Calculated properties

| compound | system | theory | remark | reaction energy of the conversion [eV] |
|---|---|---|---|---|
| clean β-Ga2O3(010) surface | reaction Ga* + AlCl3(g) → [1 Al in Ga's place]* + GaCl3(g) at a top Ga atom (originally bonded to 3 O), 1.37 nm² slab cell | HSE06-D3(BJ)//r²SCAN+rVV10 | not checked against measurements; the surface is metastable, as it has a lower form | -1.33 |
| bare amorphous HfO2 | reaction Hf* + WCl6(g) → [1 W in Hf's place, with 2 Cl adsorbed]* + HfCl4(g) at a top Hf atom (originally bonded to 5 O), 1.19 nm² cell | RPBE//r²SCAN+rVV10 | not checked against measurements; one patch of a glass that a learned potential made | -2.82 |
| bare wz-ZnO(10-10) | reaction Zn* + GeCl4(g) → [1 Ge in Zn's place, with 2 Cl adsorbed]* + ZnCl2(g) at a top Zn atom (originally bonded to 3 O), 1.34 nm² slab cell | rev-vdW-DF2//r²SCAN+rVV10 | not checked against measurements | -1.62 |
| bare alpha-Al2O3(0001) | reaction Al* + TaCl5(g) → [1 Ta in Al's place, with 2 Cl adsorbed]* + AlCl3(g) at a top Al atom (originally bonded to 3 O), 1.37 nm² slab cell | rev-vdW-DF2//r²SCAN+rVV10 | not checked against measurements | -2.04 |
| clean rutile TiO2(110) surface | reaction Ti* + SiCl4(g) → [1 Si in Ti's place]* + TiCl4(g) at a top Ti atom (originally bonded to 5 O), 1.15 nm² slab cell | rev-vdW-DF2//r²SCAN+rVV10 | not checked against measurements; sensitive to the slab's thickness | -0.30 |
| bare bixbyite In2O3(111) | reaction In* + AlCl3(g) → [1 Al in In's place]* + InCl3(g) at a top In atom (originally bonded to 5 O), 1.78 nm² cell | HSE06-D3(BJ)//r²SCAN+rVV10 | not checked against measurements | -0.83 |
| adsorbate-free Y2O3(111) (bixbyite) | reaction Y* + BBr3(g) → [1 B in Y's place]* + YBr3(g) at a top Y atom (originally bonded to 5 O), 1.94 nm² slab cell | r²SCAN+rVV10 | not checked against measurements | 0.33 |
| MgO (100) surface, no adsorbates | reaction Mg* + Al(CH3)3(g) → [1 Al in Mg's place, with 1 CH3 adsorbed]* + Mg(CH3)2(g) at a top Mg atom (originally bonded to 5 O), 1.41 nm² slab cell | rev-vdW-DF2//r²SCAN+rVV10 | not checked against measurements | 1.04 |